Computed values

crystal, space group, system, functional, remark, result
Mg3CdTe4, P-43m, "Cd-on-Mg antisite (Cd_Mg), Δμ at the growth limit of lowest defect ΔHf", r²SCAN+rVV10 with HSE06 band edges, -, formation energy with Fermi level in mid gap 0.01 eV
Mg2GeO4, Imma, "Cl incorporated on the O sublattice (Cl_O), 8i, frac. coords. 0.22 0.25 0.0, growth conditions minimizing the defect's E_form", r²SCAN with HSE06 band edges, further charges may be stable, formation energy with Fermi level at valence band top (charge +1) -1.34 eV; formation energy with Fermi level at valence band top (charge -1) 8.29 eV
ZnS, -, "Ca migration by the interstitial mechanism, zinc-blende, charge +2", DFT-r2SCAN, this method missed its lab check, migration barrier (in all three dimensions) 0.80 eV
M'-LuTaO4, -, Ti incorporated on the Ta sublattice (Ti_Ta), r²SCAN with HSE06 band edges, -, unpaired electrons (charge +1) 0.00; unpaired electrons (charge 0) 1; unpaired electrons (charge -1) 0.00; unpaired electrons (charge -2) 1
SiP2O7, P63/m, Nb incorporated on the Si sublattice (Nb_Si), r²SCAN with HSE06 band edges, further charges may be stable, transition level above valence band (0/-1) 5.60 eV; transition level below conduction band (0/-1) 2.59 eV
Li2HfF6, P-31m, H interstitial (H_i), DFT-HSE06, -, transition level above valence band (+1/-1) 6.82 eV; transition level below conduction band (+1/-1) 3.09 eV
wurtzite GaN, P63mc, C on N's site next to O on N's site, DFT-r2SCAN, -, transition level above valence band (+1/0) 0.01 eV
Sr4BiI5, C2/m, "Li incorporated on the Sr sublattice (Li_Sr), Wyck. 4i, x/a = 0.5, y/b = 0, z/c = 0.76", r²SCAN+rVV10 with HSE06 band edges, further charges may be stable, unpaired electrons (charge 0) 1; unpaired electrons (charge -1) 0.00
LaIrIn4, Cmcm, "(112) surface, ending in In over Ir", DFT-r2SCAN, -, work function 3.95 eV
YScO3, Ibca, "Zr on Y's site, site 8e at 0 0.25 0.04", r²SCAN with HSE06 band edges, -, unpaired electrons (charge +1) 0.00; unpaired electrons (charge 0) 1; unpaired electrons (charge -1) 0.00; unpaired electrons (charge -2) 1; unpaired electrons (charge -3) 0.00
orthorhombic Si2N2O, -, "Zn interstitial migration, q=0", RPA+ on HSE06's orbitals, this method missed its lab check, migration barrier (along [0 0 1]) 0.48 eV
Ti8CN7, Fm-3m, dilute Co solute, DFT-r2SCAN, it replaces Ti, heat of solution at saturation 1.57 eV; change of volume -0.6 Å³ per solute atom; solute moment 2.0 μB